With ωB97X-D3(BJ), we obtain for gaseous C2F2⁻ (doublet, anion of: difluoroacetylene) a C–F bond length of 1.388 angstrom and a R_C–C of 1.318 angstrom.
With rev-vdW-DF2//r2SCAN+rVV10, we obtain for NH precursor or reactant on a fluorinated α-Al2O3(0001) surface with 15.3 bridging fluorine atoms per nm² (coverage 0.73 per nm², reacted: NHF (with F from the surface, on Al)) (remark: not checked against measurements; other products may be lower) an adsorption energy with surface reaction, referenced to the gas-phase molecule (exothermic negative) of -0.63 eV.
Calculations on the initial uptake of MoCl5 after the inhibitor aniline (100 Pa; a full layer wherever it stays) on bare Mo(110) versus amorphous Si3N4 with 4.3 NH2 and 4.3 NH per nm² (precursor at 10 Pa) with transition-state theory on optB88-vdW//r2SCAN+rVV10 (no better than guessing on published processes) (remark: r2SCAN+rVV10 missed its lab check on sticking probabilities; first steps on ideal surfaces, not a film's selectivity; one patch of a glass that a learned potential made; the slab has a lower form; this approach missed its lab check on selectivity; uptake on Si3N4 may be too high) yield a log10 of the ratio of the uptake rate on Mo(110) to that on Si3N4 at 250 °C of 0.0 and a log10 of the ratio of the uptake rate on Mo(110) to that on Si3N4 at 550 °C of -1.6.
Calculations on an In atom (with a share of the trapped electrons; neighbours O at 2.10, 2.16, 2.21 and 2.26 Å; nearest metal Ga at 2.53 Å; 4.94 Å from the defect) at interstitial H (charge -1; as a hydroxyl; nearest metals Ga at 2.6 Å, In at 2.6 Å, In at 2.6 Å, In at 2.7 Å and In at 3.2 Å) in a-In-Ga-O (cation ratio In:Ga = 1:1) with LAK ΔSCF on r2SCAN geometries (remark: not checked against measurements; a learned potential made the glass; it may ionize in a larger cell; metals trap two of the electrons, and in HSE06 such forms are almost never as stable as charge +1; without the cell's charged background, about 0.2 eV higher per unit of positive charge) yield an In 3d binding energy relative to the average for indium in the defect-free film of -0.69 eV.